When an ordered monolayer of the carboxylic acid C13H26O2 (R-COOH → RCOO* + H*, R = dodecyl, H* on a surface anion) on unmodified RuO2 (110) surface (grafting density 3.4 molecules/nm², 2 per simulation cell) is calculated with r²SCAN+rVV10 on rev-vdW-DF2 geometries (remark: not checked against measurements; r2SCAN+rVV10's magnetism here may be an artefact), the bare-substrate work function is 5.61 eV.
When an extra strontium atom in porous organosilicate glass (SiCOH) with a 2:3 methyl-to-Si ratio (charge state +2, averaged over cells) is calculated with PBEsol on r²SCAN geometries (remark: not checked against measurements; the glass is a bond-switching model), the migration barrier over 10 Å from the lowest-energy site is 1.40 eV.
We ran transition-state theory on r²SCAN+rVV10 on the reaction O-AlMe2* + H2O2 → O-AlMe(OOH)* + CH4 (co-reactant's ligand exchange; following O-H* + AlMe3 → O-AlMe2* + CH4; the grafted Al is bonded to one O and one OH of the surface) on α-cristobalite SiO2(101) with 4.9 single silanols per nm² (1.63 nm² cell) (remark: this method missed its lab check on barriers) and found that its log10 of the barrier-crossing rate in s⁻¹ per vacant site from the gas phase at 200 °C and 1 Torr is 4.1, its log10 of the barrier-crossing rate in s⁻¹ per vacant site from the gas phase at 300 °C and 1 Torr is 3.7, its log10 of the barrier-crossing rate in s⁻¹ per vacant site from the gas phase at 400 °C and 1 Torr is 3.4, its base-10 logarithm of the forward reaction rate constant (s⁻¹) from the adsorbed complex at 100 °C is 4.2, its base-10 logarithm of the forward reaction rate constant (s⁻¹) from the adsorbed complex at 200 °C is 5.9 and its base-10 logarithm of the forward reaction rate constant (s⁻¹) from the adsorbed complex at 300 °C is 7.0.
When Mo randomly substituted for Al in cubic aluminum (Al) (space group Fm-3m) (5.8 defects per 100 lattice sites) is calculated with GGA-PBEsol, the crystallographic density Dx is 3.23 g cm⁻³ and the volume dilatation referred to a perfect lattice of as many sites (uncertain by no less than 0.5 percentage points) is -1.8 %.
We ran GGA-PBEsol on a single W adatom on Ta(110) with Ge in a quarter of its top layer (remark: the same calculation in r2SCAN+rVV10 missed its lab check on metal adatoms; the adatom is metastable, as it's lower once it enters or rearranges the surface; the clean slab's structure differs between functionals; the added element's arrangement is assumed) and found that its adatom adsorption energy, E_ads = E(slab+atom) − E(slab) − E(atom) is -7.291 eV.
We ran r²SCAN on iridium diffusing by the vacancy mechanism in hexagonal molybdenum phosphide (MoP) (space group P-6m2) (occupying the P lattice site, associated with a missing P atom) (remark: not checked against measurements; an upper bound; activation energies built on it missed their lab check) and found that its migration energy in the (001) plane is 1.92 eV, its upper bound on the migration barrier for three-dimensional diffusion is 3.33 eV and its peak energy of the highest impurity–vacancy exchange step, measured from the most strongly bound impurity–vacancy pair is 1.21 eV.
We ran rev-vdW-DF2 on adsorbed layer of B atoms on Ir(100) (in-plane cell area 1.19 nm²) (remark: the surface itself rearranges; may be far too high, as forms that rebuild the surface were set aside) and found that its average formation energy per adsorbate at a coverage of 19.3 nm⁻², relative to gas-phase BH3 and H2 is -1.69 eV.
When polar o-ZrO2 with 6.25% of the cations replaced by Sn (epitaxially strained to the (111) plane of the polar phase at -2% biaxial strain, in its own lowest-energy orientation, single Zr30Sn2O64 SQS) is calculated with r²SCAN+rVV10, the volume per cation site is 33.08 Å³ and the average in-plane stress (positive = tensile, negative = compressive) is -8.2 GPa.
When the reaction Ni(acac)* → Ni* + acac* on Ni/Si-terminated NiSi(111) (acac: acetylacetonate) is calculated with rev-vdW-DF2 (remark: this method missed its lab check; no saddle was found on the path), the barrier along the proposed path, relative to the adsorbed reactant is 0.15 eV.
We ran DD-PBE0 on HSE06 geometries on a substitutional cadmium impurity at the germanium site (Cd_Ge) in tetragonal germania (charge -1, spin 1/2, about D2h symmetry) and found that its total cadmium spin population is 0.19 electrons, its total germanium spin population is -0.01 electrons and its total oxygen spin population is 0.82 electrons.
We ran r²SCAN on ZnTe (F-43m) with N on 1.56% of the Te sites (2.8×10²⁰ cm⁻³) (periodic array of neutral dopants, at the undoped r2SCAN+rVV10 lattice, no spin-orbit coupling) (remark: the same calculation in HSE06 missed its lab check) and found that its shift of the absorption onset to higher energy on adding as many holes to the rigid bands of the undoped host is 0.198 eV, its hole optical mass from rigid-band filling of the pure host to the same carrier concentration is 0.509 m_0 and its unscreened plasmon energy of the undoped host at matched hole density in the rigid-band approximation (RBA) is 0.868 eV.
When a substitutional palladium impurity at the aluminum site (Pd_Al) in wurtzite aluminum nitride (defects of charge -3, no scattering by free electrons or holes, mean over crystal directions) is calculated with PBEsol (partly with r²SCAN force constants) + T-matrix and Boltzmann transport (remark: the same calculation in r2SCAN missed its lab check on dopants that give free carriers; the defect's scattering is probably a little low; from a small supercell, whose images affect the defect strongly; rough, as an atom is too loosely held to be harmonic), the κph (T = 300 K, n_def = 1 × 10¹⁷ cm⁻³) is 311 W/mK, the phonon heat conductivity for 1 × 10¹⁸ defects per cubic centimetre at 300 K is 300 W/mK, the κph (T = 300 K, n_def = 1 × 10¹⁹ cm⁻³) is 235 W/mK, the κph (T = 300 K, N_def = 1 × 10²⁰ cm⁻³) is 97.3 W/mK and the phonon thermal conductivity at 300 K and a defect density of 1 × 10²¹ cm⁻³ is 23.4 W/mK.
We ran BEEF-vdW on rev-vdW-DF2 geometries on an ordered monolayer of the amine C12H27N (R-NH2 → RNH2*, R = dodecyl) on adsorbate-free W2N(001) (tetragonal, β-Mo2N prototype) (remark: not checked against measurements; the uncoated surface has a lower, rebuilt form; a small difference, which magnifies errors) and found that its ΔE per added molecule (3.64 → 5.46 molecules/nm², ΔE < 0 favorable) is -1.0 eV.
We ran HSE06-D3(BJ)//r²SCAN+rVV10 on the reaction O-H* + GeBr4 → O-GeBr3* + HBr (first ligand exchange) on monoclinic HfO2(-111) hydroxylated to 2.3 terminal OH/nm² and 2.3 bridging OH/nm² (in-plane supercell area of 1.31 nm²) (remark: r2SCAN+rVV10 missed its lab check on barriers; other bonds change too) and found that its forward barrier relative to an intermediate is 0.82 eV, its ΔE‡ relative to separated reactants is -0.75 eV, its Eb,rev from an intermediate state is 1.19 eV and its overall Ea (max. rise from any state to a later state, incl. desorption) is 1.38 eV.
We ran LAK on r²SCAN geometries on a Zn atom (bonded to 4 O; 2.87 Å from the defect) at interstitial H (charge -1; as H on metal; nearest metals Zn at 1.6 Å, Zn at 1.6 Å, Zn at 2.8 Å, Zn at 2.9 Å and Zn at 3.2 Å) in a-Ga-Zn-O (cation ratio Ga:Zn = 1:5) (remark: such values missed their lab check; a learned potential made the glass; usually not the lowest form at this charge; includes a lasting rearrangement of the glass) and found that its QCC C_Q for Zn-67 is 15.6 MHz.
We ran harmonic transition-state theory on rev-vdW-DF2 on BH3(a) → BH2(a) + H(a) on the Mo(110) surface with a preadsorbed iodine density of 6.2 atoms/nm² (in-plane cell area 1.12 nm²) (remark: this method missed its lab check on clean surfaces' barriers; any barrier to entering the layer is left out) and found that its log10 of the unblocked reaction probability per gas-surface encounter at 300 °C (no blocking by the layer) is 0.0.